Computed values

hexagonal GaS by strained cells' levels (r²SCAN, without spin-orbit coupling) → electrons' deformation potential 2.9 eV